Calculations on ZrO<sub>2</sub> (polar orthorhombic Pca2₁) doped with Nd on 6.25% of the cation sublattice and charge-balanced by vacancies on 1.56% of O sites ((111) film, 0% biaxial strain, Zr<sub>30</sub>Nd<sub>2</sub>O<sub>63</sub> SQS cell, homogeneous polarization switching via the tetragonal phase) with GGA-PBEsol (remark: not checked against measurements) yield an activation barrier for ferroelectric switching of 37.8 meV per formula unit, an end-point energy difference of the switching path (final minus initial) at fixed dopant arrangement of 26.9 meV per formula unit and a spontaneous polarisation along c, taken as half the switched charge of 47.7 μC cm⁻².
With GGA-PBEsol, we obtain for Hf<sub>0.5</sub>Zr<sub>0.5</sub>O<sub>2</sub> (polar orthorhombic Pca2₁) doped with Er on 6.25% of the cation sublattice and charge-balanced by vacancies on 1.56% of O sites (biaxially strained (0%) (001) film, single Hf<sub>15</sub>Zr<sub>15</sub>Er<sub>2</sub>O<sub>63</sub> SQS, coherent polarization reversal by exchange of the polar and nonpolar spacer layers) (remark: not checked against measurements) an activation barrier for ferroelectric switching of 47.8 meV per formula unit, an end-point energy difference of the switching path (final minus initial) at fixed dopant arrangement of 16.3 meV per formula unit and a spontaneous polarisation along c, taken as half the switched charge of 49.3 μC cm⁻².
With DFT-LDA, we obtain for wurtzite Al<sub>0.75</sub>Sc<sub>0.25</sub>N:Hf with 6.25% cation-site substitution and 2.08% of cation sites vacant for charge compensation ((0001) film with ε<sub>xx</sub> = ε<sub>yy</sub> = 0% in the film plane, one Al<sub>32</sub>Sc<sub>12</sub>Hf<sub>3</sub>N<sub>48</sub> SQS supercell, all dipoles reversed together via the layered hexagonal structure) (remark: not checked against measurements) an activation barrier for ferroelectric switching of 153.3 meV per formula unit, an end-point energy difference of the switching path (final minus initial) at fixed dopant arrangement of 9.2 meV per formula unit and a spontaneous polarisation along c, taken as half the switched charge of 99.5 μC cm⁻².
With HSE06 on r2SCAN+rVV10 geometries, we obtain for polar orthorhombic (Pca21) ZrO2 with Nb on 6.25% of the cation sites and N on 3.12% of the anion sites (stress-free, one quasi-random Zr30Nb2O62N2 cell, uniform polarization reversal with the polar and spacer layers swapping roles) (remark: not checked against measurements; the band's highest image may be no saddle; may be too low, as this method's own top may lie elsewhere; another path to the same state is lower) an activation barrier for ferroelectric switching of 34.9 meV per formula unit.
Calculations on Ca and Sn co-doped wurtzite GaN (25% and 25% of cation sites, respectively) (no applied stress, one quasirandom Ga<sub>24</sub>Ca<sub>12</sub>Sn<sub>12</sub>N<sub>48</sub> supercell, lowest-energy route found for polarity inversion of 48 f.u., path unconstrained) with GGA-PBEsol (remark: not checked against measurements) yield an activation barrier for ferroelectric switching of 63.9 meV per formula unit.
With GGA-PBEsol, we obtain for Hf<sub>0.5</sub>Zr<sub>0.5</sub>O<sub>2</sub> (polar orthorhombic Pca2₁) doped with Ba on 3.12% of the cation sublattice and charge-balanced by vacancies on 1.56% of O sites (biaxially strained (+3%) (111) film, single Zr<sub>16</sub>Hf<sub>15</sub>BaO<sub>63</sub> SQS, coherent polarization reversal by exchange of the polar and nonpolar spacer layers) (remark: not checked against measurements) an activation barrier for ferroelectric switching of 53.2 meV per formula unit, an end-point energy difference of the switching path (final minus initial) at fixed dopant arrangement of 10.6 meV per formula unit and a spontaneous polarisation along c, taken as half the switched charge of 41.4 μC cm⁻².
With DFT-LDA, we obtain for ZrO<sub>2</sub> (polar orthorhombic Pca2₁) doped with Er on 6.25% of the cation sublattice and charge-balanced by vacancies on 1.56% of O sites ((001) thin film, 0% epitaxial strain, one Zr<sub>30</sub>Er<sub>2</sub>O<sub>63</sub> SQS supercell, lowest unconstrained path found for ferroelectric switching of 32 f.u.) (remark: not checked against measurements) an activation barrier for ferroelectric switching of 23.6 meV per formula unit.
With GGA-PBEsol, we obtain for Zn and Ti co-doped wurtzite Al<sub>0.67</sub>Sc<sub>0.33</sub>N (2.08% and 2.08% of cation sites, respectively) (stress-free, one Al<sub>30</sub>Sc<sub>16</sub>TiZnN<sub>48</sub> SQS, homogeneous ferroelectric reversal along the path through the layered-hexagonal nonpolar reference) (remark: not checked against measurements) an activation barrier for ferroelectric switching of 44.5 meV per formula unit, an end-point energy difference of the switching path (final minus initial) at fixed dopant arrangement of 7.3 meV per formula unit and a spontaneous polarisation along c, taken as half the switched charge of 106.5 μC cm⁻².
Calculations on ZrO<sub>2</sub> (polar orthorhombic Pca2₁) doped with In on 6.25% of the cation sublattice and charge-balanced by vacancies on 1.56% of O sites ((111) film with ε<sub>xx</sub> = ε<sub>yy</sub> = 0% in the film plane, one Zr<sub>30</sub>In<sub>2</sub>O<sub>63</sub> SQS supercell, homogeneous reversal via space group Pbcm, O atoms traversing the cation planes) with r2SCAN+rVV10 (remark: not checked against measurements) yield an activation barrier for ferroelectric switching of 149.0 meV per formula unit, an end-point energy difference of the switching path (final minus initial) at fixed dopant arrangement of 11.1 meV per formula unit, a spontaneous polarisation along c, taken as half the switched charge of 67.2 μC cm⁻² and an out-of-plane component of the spontaneous polarization (P<sub>s</sub>) of 39.2 μC cm⁻².
Calculations on the polar Pca2₁ phase of Hf<sub>0.5</sub>Zr<sub>0.5</sub>O<sub>2</sub> with 6.25 cat.% Y and 6.25 cat.% Ta ((001) film, -2% biaxial strain, Hf<sub>14</sub>Zr<sub>14</sub>Y<sub>2</sub>Ta<sub>2</sub>O<sub>64</sub> SQS cell, homogeneous polarization switching via the tetragonal phase) with r²SCAN (remark: not checked against measurements) yield an activation barrier for ferroelectric switching of 53.8 meV per formula unit, an end-point energy difference of the switching path (final minus initial) at fixed dopant arrangement of -4.6 meV per formula unit and a spontaneous polarisation along c, taken as half the switched charge of 57.6 μC cm⁻².
Calculations on Mg and Ta co-doped wurtzite GaN (4.17% and 2.08% of cation sites, respectively) (stress-free, one Ga<sub>45</sub>Mg<sub>2</sub>TaN<sub>48</sub> SQS, homogeneous ferroelectric reversal along the path through the layered-hexagonal nonpolar reference) with HSE06 on r2SCAN+rVV10 geometries (remark: not checked against measurements) yield an activation barrier for ferroelectric switching of 433.5 meV per formula unit.
With DFT-LDA, we obtain for Mg and Ta co-doped wurtzite GaN (8.33% and 4.17% of cation sites, respectively) (no applied stress, one quasirandom Ga<sub>42</sub>Mg<sub>4</sub>Ta<sub>2</sub>N<sub>48</sub> supercell, lowest-energy route found for polarity inversion of 48 f.u., path unconstrained) (remark: not checked against measurements) an activation barrier for ferroelectric switching of 111.3 meV per formula unit.
Calculations on polar orthorhombic HfO<sub>2</sub> with Ce substituting for 12.5% of the cations ((001) film with ε<sub>xx</sub> = ε<sub>yy</sub> = -2% in the film plane, one Hf<sub>28</sub>Ce<sub>4</sub>O<sub>64</sub> SQS supercell, homogeneous reversal via space group Pbcm, O atoms traversing the cation planes) with HSE06 on r2SCAN+rVV10 geometries (remark: not checked against measurements) yield an activation barrier for ferroelectric switching of 167.6 meV per formula unit.
With HSE06 on r2SCAN+rVV10 geometries, we obtain for Zn and Zr co-doped wurtzite AlN (8.33% and 8.33% of cation sites, respectively) ((0001) film with ε<sub>xx</sub> = ε<sub>yy</sub> = 0% in the film plane, one Al<sub>40</sub>Zn<sub>4</sub>Zr<sub>4</sub>N<sub>48</sub> SQS supercell, all dipoles reversed together via the layered hexagonal structure) (remark: not checked against measurements) an activation barrier for ferroelectric switching of 353.6 meV per formula unit.
Calculations on HfO<sub>2</sub> (polar orthorhombic Pca2₁) doped with Mg on 6.25% of the cation sublattice and charge-balanced by vacancies on 3.12% of O sites ((001) film with ε<sub>xx</sub> = ε<sub>yy</sub> = -2% in the film plane, one Hf<sub>30</sub>Mg<sub>2</sub>O<sub>62</sub> SQS supercell, homogeneous reversal via space group Pbcm, O atoms traversing the cation planes) with r2SCAN+rVV10 (remark: not checked against measurements) yield an activation barrier for ferroelectric switching of 150.3 meV per formula unit, an end-point energy difference of the switching path (final minus initial) at fixed dopant arrangement of 18.1 meV per formula unit and a spontaneous polarisation along c, taken as half the switched charge of 69.4 μC cm⁻².
Calculations on polar orthorhombic (Pca21) Hf0.5Zr0.5O2 with Lu on 6.25% of the cation sites and compensating vacancies on 1.56% of the O sites ((001) film at -2% biaxial strain, one quasi-random Hf15Zr15Lu2O63 cell, uniform polarization reversal with oxygen crossing the cation planes, through Pbcm) with DFT-LDA (remark: not checked against measurements) yield an activation barrier for ferroelectric switching of 133.8 meV per formula unit, an end-point energy difference of the switching path (final minus initial) at fixed dopant arrangement of 2.2 meV per formula unit and a spontaneous polarisation along c, taken as half the switched charge of 66.7 μC cm⁻².
Calculations on Ca and Si co-doped wurtzite AlN (16.7% and 16.7% of cation sites, respectively) ((0001) thin film, +3% epitaxial strain, one Al<sub>32</sub>Ca<sub>8</sub>Si<sub>8</sub>N<sub>48</sub> SQS supercell, lowest unconstrained path found for ferroelectric switching of 48 f.u.) with DFT-LDA (remark: not checked against measurements) yield an activation barrier for ferroelectric switching of 56.0 meV per formula unit.
With HSE06 on r2SCAN+rVV10 geometries, we obtain for polar orthorhombic (Pca21) HfO2 with Eu on 6.25% of the cation sites and compensating vacancies on 1.56% of the O sites (stress-free, one quasi-random Hf30Eu2O63 cell, uniform polarization reversal with the polar and spacer layers swapping roles) (remark: not checked against measurements; may be too low, as this method's own top may lie elsewhere; another path to the same state is lower) an activation barrier for ferroelectric switching of 50.4 meV per formula unit.
Calculations on polar orthorhombic ZrO<sub>2</sub> (space group Pca2_1) with 6.25% of the cations replaced by Sc and 3.12% of the anions replaced by Cl (all stresses relaxed to zero, one SQS model Zr<sub>30</sub>Sc<sub>2</sub>O<sub>62</sub>Cl<sub>2</sub>, homogeneous (not domain-wall) switching with polar and spacer layers swapped) with r2SCAN+rVV10 (remark: not checked against measurements) yield an activation barrier for ferroelectric switching of 63.4 meV per formula unit, an end-point energy difference of the switching path (final minus initial) at fixed dopant arrangement of 61.1 meV per formula unit and a spontaneous polarisation along c, taken as half the switched charge of 43.3 μC cm⁻².
With r²SCAN, we obtain for wurtzite Zn<sub>0.67</sub>Mg<sub>0.33</sub>O doped with 4.17% Ca on the cation sites (stress-free, one Zn<sub>30</sub>Mg<sub>16</sub>Ca<sub>2</sub>O<sub>48</sub> SQS, homogeneous ferroelectric reversal along the path through the layered-hexagonal nonpolar reference) (remark: not checked against measurements) an activation barrier for ferroelectric switching of 54.7 meV per formula unit, an end-point energy difference of the switching path (final minus initial) at fixed dopant arrangement of 0.4 meV per formula unit and a spontaneous polarisation along c, taken as half the switched charge of 79.8 μC cm⁻².
With GGA-PBEsol, we obtain for polar orthorhombic Hf<sub>0.5</sub>Zr<sub>0.5</sub>O<sub>2</sub> with Sn substituting for 6.25% of the cations (biaxially strained (+2%) (001) film, single Hf<sub>15</sub>Zr<sub>15</sub>Sn<sub>2</sub>O<sub>64</sub> SQS, coherent polarization reversal by exchange of the polar and nonpolar spacer layers) (remark: not checked against measurements) an activation barrier for ferroelectric switching of 10.3 meV per formula unit, an end-point energy difference of the switching path (final minus initial) at fixed dopant arrangement of -0.1 meV per formula unit and a spontaneous polarisation along c, taken as half the switched charge of 43.4 μC cm⁻².
Calculations on HfO<sub>2</sub> (polar orthorhombic Pca2₁) doped with Ho on 12.5% of the cation sublattice and charge-balanced by vacancies on 3.12% of O sites (fully relaxed, one Hf<sub>28</sub>Ho<sub>4</sub>O<sub>62</sub> SQS, uniform switching through the tetragonal P4_2/nmc structure) with r²SCAN (remark: not checked against measurements) yield an activation barrier for ferroelectric switching of 42.7 meV per formula unit, an end-point energy difference of the switching path (final minus initial) at fixed dopant arrangement of 36.1 meV per formula unit and a spontaneous polarisation along c, taken as half the switched charge of 37.0 μC cm⁻².
Calculations on the polar Pca2₁ phase of ZrO<sub>2</sub> with 3.12 cat.% Al and 3.12 cat.% V (fully relaxed, one Zr<sub>30</sub>AlVO<sub>64</sub> SQS, uniform switching through the tetragonal P4_2/nmc structure) with GGA-PBEsol (remark: not checked against measurements) yield an activation barrier for ferroelectric switching of 22.2 meV per formula unit, an end-point energy difference of the switching path (final minus initial) at fixed dopant arrangement of 3.0 meV per formula unit and a spontaneous polarisation along c, taken as half the switched charge of 47.6 μC cm⁻².
With r2SCAN+rVV10, we obtain for wurtzite Al0.75Sc0.25N with Mg on 2.08% of the cation sites and Si on 2.08% of the cation sites (stress-free, one quasi-random Al34Sc12SiMgN48 cell, lowest unconstrained path found for polarization reversal in 48 formula units) (remark: not checked against measurements) an activation barrier for ferroelectric switching of 75.4 meV per formula unit.
Calculations on HfO<sub>2</sub> (polar orthorhombic Pca2₁) doped with La on 6.25% of the cation sublattice and charge-balanced by vacancies on 1.56% of O sites ((111) thin film, -2% epitaxial strain, one Hf<sub>30</sub>La<sub>2</sub>O<sub>63</sub> SQS supercell, lowest unconstrained path found for ferroelectric switching of 32 f.u.) with HSE06 on r2SCAN+rVV10 geometries (remark: not checked against measurements) yield an activation barrier for ferroelectric switching of 57.7 meV per formula unit.
Calculations on the polar Pca2₁ phase of ZrO<sub>2</sub> with 12.5 cat.% Sc and 6.25 cat.% W (fully relaxed, one Zr<sub>26</sub>Sc<sub>4</sub>W<sub>2</sub>O<sub>64</sub> SQS, uniform switching through the tetragonal P4_2/nmc structure) with DFT-LDA (remark: not checked against measurements) yield an activation barrier for ferroelectric switching of 29.9 meV per formula unit, an end-point energy difference of the switching path (final minus initial) at fixed dopant arrangement of -1.0 meV per formula unit and a spontaneous polarisation along c, taken as half the switched charge of 54.4 μC cm⁻².
With HSE06 on r2SCAN+rVV10 geometries, we obtain for wurtzite AlN with Y on 8.33% of the cation sites ((0001) film at -2% biaxial strain, one quasi-random Al44Y4N48 cell, uniform polarization reversal through the layered hexagonal structure) (remark: not checked against measurements) an activation barrier for ferroelectric switching of 558.3 meV per formula unit.
With GGA-PBEsol, we obtain for Mg and Si co-doped wurtzite AlN (16.7% and 16.7% of cation sites, respectively) ((0001) thin film, +2% epitaxial strain, one Al<sub>32</sub>Mg<sub>8</sub>Si<sub>8</sub>N<sub>48</sub> SQS supercell, lowest unconstrained path found for ferroelectric switching of 48 f.u.) (remark: not checked against measurements) an activation barrier for ferroelectric switching of 76.0 meV per formula unit.
With DFT-LDA, we obtain for o-Hf<sub>0.5</sub>Zr<sub>0.5</sub>O<sub>2</sub> (Pca2₁, polar) with 1.56% of O sites vacant and uncompensated (biaxially strained (+2%) (001) film, single Hf<sub>16</sub>Zr<sub>16</sub>O<sub>63</sub> SQS, coherent polarization reversal by exchange of the polar and nonpolar spacer layers) (remark: not checked against measurements) an activation barrier for ferroelectric switching of 34.0 meV per formula unit, an end-point energy difference of the switching path (final minus initial) at fixed dopant arrangement of 9.1 meV per formula unit and a spontaneous polarisation along c, taken as half the switched charge of 51.4 μC cm⁻².
Calculations on wurtzite ZnS doped with 4.17% Mg on the cation sites (stress-free, one Zn<sub>46</sub>Mg<sub>2</sub>S<sub>48</sub> SQS, homogeneous ferroelectric reversal along the path through the layered-hexagonal nonpolar reference) with r²SCAN (remark: not checked against measurements) yield an activation barrier for ferroelectric switching of 335.1 meV per formula unit and an end-point energy difference of the switching path (final minus initial) at fixed dopant arrangement of 0.0 meV per formula unit.
With GGA-PBEsol, we obtain for polar orthorhombic ZrO<sub>2</sub> (space group Pca2_1) with 6.25% of the cations replaced by La and 3.12% of the anions replaced by F (fully relaxed, one Zr<sub>30</sub>La<sub>2</sub>O<sub>62</sub>F<sub>2</sub> SQS, uniform switching through the tetragonal P4_2/nmc structure) (remark: not checked against measurements) an activation barrier for ferroelectric switching of 35.8 meV per formula unit, an end-point energy difference of the switching path (final minus initial) at fixed dopant arrangement of 12.0 meV per formula unit and a spontaneous polarisation along c, taken as half the switched charge of 48.2 μC cm⁻².
With GGA-PBEsol, we obtain for the polar Pca2₁ phase of ZrO<sub>2</sub> with 12.5 cat.% Sc and 6.25 cat.% Mo (0 GPa, one Zr<sub>26</sub>Sc<sub>4</sub>Mo<sub>2</sub>O<sub>64</sub> quasirandom supercell, spatially uniform +P to −P switching, cross-plane oxygen motion through Pbcm) (remark: not checked against measurements) an activation barrier for ferroelectric switching of 143.1 meV per formula unit, an end-point energy difference of the switching path (final minus initial) at fixed dopant arrangement of 0.2 meV per formula unit and a spontaneous polarisation along c, taken as half the switched charge of 71.1 μC cm⁻².